First-principles data

Crystal, Symmetry, Case, Theory, Remark, Result
OH-terminated amorphous SiO2 (4.1 OH nm⁻²), -, "F atom (bonded to Si of the surface) of adsorbed atomic F, θ = 0.69 nm⁻²", HSE06 ΔSCF on r²SCAN+rVV10 geometries, "not checked against measurements; one small patch, and a learned potential made the glass; the surface is metastable, as it has a lower form; a bond of the surface opens", "E_B(F 1s) − E_B(F 1s, F bonded to H in HF gas) -1.34 eV"
amorphous Ga-Zn oxide (Ga:Zn = 1:1), -, "O atom (bonded to 1 Ga and 2 Zn at 1.86 to 2.04 Å), defect-free, quenched sample 4", r²SCAN with semicore states, such values missed their lab check; a learned potential made the glass, ¹⁷O QCC (C_Q) 4.30 MHz
monoclinic zirconium(IV) oxide, -, "substitutional vanadium impurity at the zirconium site, charge 0, spin 1/2, about C1 symmetry, nucleus: Zr with 7 O at 2.07 to 2.28 Å, 3.31 Å from the atom with the most spin", DFT-HSE06, hardly checked against measurements for such a metal; the isotropic part is numerically unsure by about 3 MHz; the isotropic part lacks core polarization, ⁹¹Zr hyperfine interaction tensor eigenvalue closest to zero -6.57 MHz; ⁹¹Zr principal hyperfine coupling constant of intermediate magnitude -7.04 MHz; zirconium-91 principal hyperfine coupling (largest in magnitude) -9.13 MHz
"splitting of SiBr2CH3* into CH3* and SiBr2* on the silicon-terminated (021) face of ZrSi2 (c the shortest axis, b the longest)", -, -, RPBE//rev-vdW-DF2, not checked against measurements, energy of reaction with all species adsorbed separately -0.28 eV
water-induced Si–C bond rupture in a low-κ organosilicate modeled as a Si(OH)3-CH3 cluster in aqueous solution, -, "neat H₂O, direct path not via an adduct, 4 added explicit H₂O", PBE0-D3(BJ)/SMD//B3LYP-D4, this method missed its lab check, "maximum Gibbs energy rise from the reactants or any minimum to a later transition state at 25 °C 196.3 kJ mol⁻¹; log₁₀(k_TST/s⁻¹) per bond (pure H₂O, 25 °C) -21.6"
aluminium nitride (AlN), -, "carbon–yttrium complex (CN–YAl), most stable configuration of each charge state", DFT-HSE06, the pair may not be bound; not checked against measurements, "relaxation volume at charge -1, Fermi level at the top of the valence band 16.2 Å3; defect relaxation volume in charge state -1 at E_F = E_CBM 9.2 Å3; rate of change of the formation energy with equibiaxial tensile strain in (001), charge -1, Fermi level at the top of the valence band -557 meV/%; slope of defect formation energy vs. tensile strain, uniaxial stress along [100], charge -1, Fermi level at the valence band edge -198 meV/%"
vacant O site near the boundary between Al2SiO5 and GaN(0001), -, "1.1 Å into the amorphous Al2SiO5 from interface 2, the N face, (000-1), of GaN against Al2SiO5, total charge +1, reaction: H in the O vacancy → the vacancy + H on a nearby anion", HSE06 + transition-state theory with a kT/h prefactor, one path at one site in one model; may include a change elsewhere in the stack; not checked against measurements, "common logarithm of the forward rate coefficient in s⁻¹, with zero-point correction, at 125 °C -15.6; common logarithm of the forward rate coefficient in s⁻¹, with zero-point correction, at 400 °C -3.7; log10 k_−1 (k_−1 in s⁻¹, reverse step, ZPE-corrected) at 125 °C -8.6; log10 k_−1 (k_−1 in s⁻¹, reverse step, ZPE-corrected) at 400 °C 0.4"
bare β-Si3N4(0001), -, "band of the torsion of CH3 bonded to N (mixed with the skeletal bend at Si bonded to three C and N; one mode per cell) at the reacting site after the step SiMe3(NMe2) → SiMe3* + NMe2*, 1.5 nm² cell", DFT-PBEsol, "not checked against measurements; the product may have lower forms; less sure, as it couples to atoms that were held; rough, from few k-points", in-plane infrared intensity I_x + I_y per cell 12 km/mol
amorphous In-Zn oxide (In:Zn = 1:5), -, "Zn atom (bonded to 4 O; 3.96 Å from the defect) at an O vacancy (charge +2; the missing O was bonded to 3 In and 1 Zn; nearest metals In at 2.3 Å, In at 2.4 Å, In at 2.7 Å, Zn at 2.8 Å and Zn at 3.2 Å)", DFT-r2SCAN, "not checked against measurements; a learned potential made the glass; without the cell's charged background, about 0.2 eV higher per unit of positive charge; with the core hole its sign may differ", "Zn 1s BE shift (initial state only) vs. mean Zn BE of the defect-free film 0.14 eV; ΔE_B(Zn 1s, initial state) with respect to the same site in the defect-free cell -0.04 eV"
"indium gallium oxide (amorphous, 1 In per 1 Ga)", -, "O atom (bonded to 3 In and 1 Ga; 3.11 Å from the defect) at an O vacancy with one H 2.1 Å away (charge -1; as H on metal; the missing O was bonded to 1 In and 2 Ga; the metals nearest to the vacant site are Ga at 1.4 Å, In at 1.7 Å, Ga at 2.5 Å, Ga at 3.4 Å and Ga at 3.4 Å)", DFT-r2SCAN, "such values missed their lab check; a learned potential made the glass; the structure isn't a minimum in HSE06; metals trap two of the electrons, and in HSE06 such forms are almost never as stable as charge +1; the sign means little, as η is near 1", ¹⁷O QCC (C_Q) -1.33 MHz; η_Q 0.93
"indium zinc oxide (amorphous, 2 In per 1 Zn)", -, "O atom (neighbours Zn at 1.91 Å (which has 4 O), In at 2.08 Å (6 O), In at 2.12 Å (5 O)), quenched sample no. 1, free of defects, convolved with a 1 eV broadening function, energies calibrated on the observed peak of ZnO", r²SCAN with a full core hole, not checked against measurements; a learned potential made the glass, "σ_peak (O K-edge absorption, 1st of 3 peaks) 0.90 Mb; X-ray absorption cross-section σ at the 2nd of 3 O K-edge peaks 0.87 Mb; photoabsorption cross-section σ at the 3rd of 3 O K-edge peaks 0.34 Mb"
reaction AlCl3* → AlCl2* + Cl* on Al-terminated θ-CuAl2(001) precovered with 2.2 dmap per nm², -, "1.83 nm² cell, dmap: 1-dimethylamino-2-propoxide", harmonic transition-state theory on rev-vdW-DF2, "this method missed its lab check on clean surfaces' barriers; the layer rearranges into a higher form than its reference, and a lower one may exist; may be too fast, as any rise to the separated fragments isn't counted", "log10 γ (reaction probability per gas-phase collision with the surface, no blocking by the layer, 300 °C) 0.0"
amorphous InGaZnO4 with 6.9 OH per nm², -, "gain peak (mostly the O-H stretch of OH bonded to Ga and W) in the infrared difference spectrum (after less before, reacting groups only, field normal to the surface, 20 cm-1 line width) of the step O-WF5* + H2O → O-WF4(OH)* + HF (earlier: WF6 binds at O-H and loses F as HF), 1.2 nm² cell", r²SCAN+rVV10, "not checked against measurements; one small patch, and a learned potential made the glass; the product may have lower forms", height-matched single-line IR intensity gained per simulation cell 59 km/mol
dissociation of Mo(NH3)(CO)5* into Mo(CO)5* and NH3* on Mo/N-terminated β-Mo2N(001), -, -, RPBE//rev-vdW-DF2, this method puts whole depositions too far uphill; the program warned about an electronic state, energy of reaction with all species adsorbed separately -0.91 eV
Cu3Al, Pmmn, "free-standing 0.39 nm thick (010) film, with the a axis shorter than b, 3 atomic layers, both faces Al/Cu-terminated, 300 K, current along [100]", DFT-r2SCAN, not checked against measurements, ballistic Landauer conductance per width 6.30 G₀/nm; ballistic Landauer conductance per cross-sectional area G/A 1.27 ×10¹⁵ S/m²; Sharvin conductance per unit area relative to the bulk value 1.21; CRTA conductivity divided by the bulk value at identical τ 1.03
"near-interface Si dangling bond (N3 backbonds) + NH2, Si3N4 on polar GaN", -, "interface 2, GaN (000-1) (N face)/amorphous Si3N4, d = 1.0 Å into the Si3N4", DFT-r2SCAN, one site in one model; shallow levels aren't counted; a lower structure may be missing; the carrier is trapped on other atoms nearby, "q(E_F = E_VBM), GaN 1 e; stable charge state for the Fermi level at the GaN conduction band minimum 0.00 e"
α-quartz germanium(IV) oxide, P3_121, "hafnium–silicon complex (HfGe–SiGe), charge +1, spin 1/2, about C1 symmetry, nucleus: Ge with 4 O at 1.73 to 1.76 Å, 3.48 Å from the atom with the most spin", r²SCAN on HSE06 geometries, "HSE06, which gave the structure, may spread the hole too far; the isotropic part lacks core polarization", ⁷³Ge Fermi contact hyperfine interaction 3.74 MHz; ⁷³Ge axial hyperfine parameter b (defined by A∥ = a + 2b) -0.10 MHz
model of the nitrided Si(001)–SiO2 interface, -, Si atom (bonded to 3 O at 1.61 to 1.62 Å and 1 N at 1.73 Å; 2.1 Å from the defect's centre; 1.7 Å into the amorphous SiO2 from the interface) at an N dangling bond (backed by two Si) with added F (charge 0; 2.1 Å into the amorphous SiO2 from the interface) in a stack, DFT-HSE06, one small model of the interface, q_IAO(Si) in the ground state 1.75 e
hexacoordinate site on the (100) face of ScF3, -, "ligand transfer F* + Al(CH3)3 → CH3* + AlF(CH3)2, which hands CH3 to a top Sc atom (originally bonded to 6 F), surface unit cell of 1.62 nm²", r²SCAN+rVV10, this method missed its lab check on barriers; a higher saddle may lie on the way; a lower path may exist, "intrinsic barrier from the adsorbed state 0.52 eV; ΔE_TS (relative to the separated reactants) -1.45 eV; reverse reaction barrier with the products still adsorbed 0.52 eV; effective activation energy E_a,eff (largest uphill climb from any state to a later one, desorption included) 2.50 eV"
tetragonal hafnium(IV) silicate (HfSiO4), I4_1/amd, "substitutional bismuth impurity at the hafnium site (BiHf), charge -1, atom: Si with 4 O at 1.61 to 1.63 Å, 3.0 Å from the defect", DFT-r2SCAN, -, net Bader charge on Si in the ground state 3.19 e; shift in the QTAIM atomic charge of Si from its value in the defect-free crystal 0.00 e
bare Co(0001), -, "surface Co atom (bonded to H and 9 Co; level with the adsorbate-free surface's top heavy atom; one of 2 alike) beside the adsorbed product of the step NH3 → NH2* + H* (NH3 dissociates at a bond to H), coverage 1.19 per nm²", RPBE ΔSCF on r²SCAN+rVV10 geometries, "its calibration, in a metal, may not carry over; the product may have lower forms; about the mean of a spin-split line", "Co 2p3/2 binding energy (referenced to the Fermi level, calibrated to one measured line) 778.15 eV"
the reaction HI* → H* + I* on Ru(0001) precovered with 5.9 C2H5 per nm², -, 1.02 nm² cell, harmonic transition-state theory on r²SCAN+rVV10//rev-vdW-DF2, "the same calculation in rev-vdW-DF2 missed its lab check on clean surfaces' barriers; the barrier may be too low, as DFT didn't follow the whole path", "log10(k_1/s⁻¹), forward step, T = 200 °C 12.0; log10(k_1/s⁻¹), forward step, T = 300 °C 12.0; log10(k_1/s⁻¹), forward step, T = 400 °C 12.0; log10 k_b (s⁻¹ per site, unit coverages) at 300 °C -7.1; log10 γ (reaction probability per gas-phase collision with the surface, no blocking by the layer, 300 °C) -0.6"
"CH3CH(CH2)NC(CH3)NCH(CH3)CH3 adsorbed on the Si-precovered (15.4 nm⁻²), Co/Si-terminated (100) surface of CoSi", -, 1.56 nm² surface supercell, optB88-vdW//rev-vdW-DF2, the same calculation in rev-vdW-DF2 missed its lab check on clean surfaces; the surface itself rearranges; the layer rearranges into a lower form than its reference; an adsorbed state may be short-lived; the layer is metastable, "formation energy (gas-phase references: CH4, NH3, H2) 4.63 eV; shift in adsorption energy vs. the clean surface (positive if weaker) -0.13 eV"
2×1 reconstructed (001) surface of 3C-SiC covered with H, -, "neutral Ge atom on Si's site, surface cell area 1.52 nm²", HSE06-D3(BJ)//r²SCAN+rVV10, r2SCAN+rVV10 missed its lab check, "E_seg, 9th → 1st (outermost) layer (negative if favorable) -0.63 eV; E_seg(9→3), inter-row site, negative = favourable -0.03 eV; segregation energy from layer 9 to layer 3 (beneath a dimer row), negative if favorable 0.03 eV"